Simulation summary

## gaseous V(NEtMe)4, name: tetrakis(ethylmethylamido)vanadium
ωB97M-V//ωB97X-D3(BJ) results
V 3d component of the MO hosting the attached electron after geometry relaxation of the anion: 65 %
N 2p component of the MO hosting the attached electron after geometry relaxation of the anion: 26 %
H 1s component of the MO hosting the attached electron after geometry relaxation of the anion: 4 %
root-mean-square radius of the excess electron's orbital at the optimized anion geometry: 1.7 Å

## gaseous VCl4, name: vanadium tetrachloride
ωB97M-V//ωB97X-D3(BJ) results
V 3d component of the MO hosting the attached electron after geometry relaxation of the anion: 72 %
Cl 3p component of the MO hosting the attached electron after geometry relaxation of the anion: 25 %
root-mean-square radius of the excess electron's orbital at the optimized anion geometry: 1.4 Å

## gaseous VO(OMe)2, name: dimethoxooxovanadium
ωB97M-V//ωB97X-D3(BJ) results
V 3d component of the MO hosting the attached electron after geometry relaxation of the anion: 82 %
O 2p component of the MO hosting the attached electron after geometry relaxation of the anion: 15 %
root-mean-square radius of the excess electron's orbital at the optimized anion geometry: 1.2 Å